Within DFT-r2SCAN, a (10-11) slab of hexagonal MnFeGa (space group P6_3/mmc) is found to have a surface energy σ of 1.81 J m⁻².